According to HSE06, a substitutional Zr impurity at the La site (Zr_La) in LaRuFeP2 (I-4m2, No. 119) (substituted fraction x = 1/5) has an electronic DOS in a window of about ±0.4 eV centered on the Fermi energy of 0.284 states/eV per atom. According to HSE12, a substitutional Sn impurity at the As site (Sn_As) in Pd2AsTe (P21/c, No. 14) (substituted fraction x = 1/8) has an electronic DOS in a window of about ±0.4 eV centered on the Fermi energy of 0.339 states/eV per atom. At the r²SCAN level, a neutral missing Mo atom (v_Mo) in Ti3Mo2Co (P4/mmm, No. 123) (24-atom simulation cell) shows an electronic DOS in a window of about ±0.4 eV centered on the Fermi energy of 0.990 states/eV per atom, a spin polarization near the Fermi level of 4.36 %, a net spin magnetization integrated over the cell of 1.184 μB and a maximum spin magnetic moment on a single atom of 1.318 μB. According to HISS, a neutral Cu vacancy in ScCu2Si (Cmcm) (32-atom cell) has an electronic DOS in a window of about ±0.4 eV centered on the Fermi energy of 0.317 states/eV per atom. At the r²SCAN level, Zr substituting for Y (site 2 of 2) in Y3Zn2Ga4 (C2/m) (1 in 9) shows an electronic DOS in a window of about ±0.4 eV centered on the Fermi energy of 0.439 states/eV per atom. At the LDA level, HfZr2B6 (P-31m, No. 162) shows an electronic DOS in a window of about ±0.4 eV centered on the Fermi energy of 0.100 states/eV per atom. According to r²SCAN+SOC, Zr4Os (P-1, No. 2) has an electronic DOS in a window of about ±0.4 eV centered on the Fermi energy of 1.016 states/eV per atom. According to LDA, a neutral missing Se atom (v_Se) (site 5 of 7) in SnPt3SSe7 (P3m1, No. 156) (48-atom simulation cell) has an electronic DOS in a window of about ±0.4 eV centered on the Fermi energy of 0.243 states/eV per atom. According to r²SCAN, a neutral missing C atom (v_C) (site 2 of 2) in Hf8C3N3S2 (P-3m1, No. 164) (48-atom simulation cell) has an electronic DOS in a window of about ±0.4 eV centered on the Fermi energy of 0.264 states/eV per atom. According to WC, FeNi4Zn3 (P4/mmm, No. 123) has an electronic DOS in a window of about ±0.4 eV centered on the Fermi energy of 0.541 states/eV per atom, a spin polarization near the Fermi level of -27.19 % and a maximum spin magnetic moment on a single atom of 2.794 μB. At the GGA-PBEsol level, a neutral missing Co atom (Va_Co) in V4Fe3Co (P4/mmm, No. 123) (32-atom simulation cell) shows an electronic DOS in a window of about ±0.4 eV centered on the Fermi energy of 1.370 states/eV per atom, a spin polarization near the Fermi level of 39.21 %, a net spin magnetization integrated over the cell of 12.64 μB and a maximum spin magnetic moment on a single atom of 1.095 μB. At the GGA-PBEsol level, a neutral Ag antisite on the Mg site (Ag_Mg) in MgPd2Ag (P4/mmm, No. 123) (32-atom simulation cell) shows an electronic DOS in a window of about ±0.4 eV centered on the Fermi energy of 0.401 states/eV per atom. At the HSE06+D3(BJ) level, SnTeS (P42mc) shows an electronic DOS in a window of about ±0.4 eV centered on the Fermi energy of 0.104 states/eV per atom and a ΔH_mix relative to SnS2 (P42/nmc) and SnTe2 (P42/nmc) of 67.08 meV per atom. At the v2-sregTM level, a neutral missing Sc atom (v_Sc) (15-fold site) in Sc5As3 (P63/mcm, No. 193) (48-atom simulation cell) shows an electronic DOS in a window of about ±0.4 eV centered on the Fermi energy of 0.766 states/eV per atom. At the GGA-PBEsol level, Mo substituting for Ta in TaFe4Zn (F-43m) (1 in 4) (remark: doubtful) shows an electronic DOS in a window of about ±0.4 eV centered on the Fermi energy of 0.868 states/eV per atom, a spin polarization near the Fermi level of -10.97 %, a net spin magnetization integrated over the cell of 22.53 μB and a maximum spin magnetic moment on a single atom of 1.561 μB. At the BEEF-vdW level, Pd9Ag2Sn (P4/mmm) shows an electronic DOS in a window of about ±0.4 eV centered on the Fermi energy of 0.906 states/eV per atom.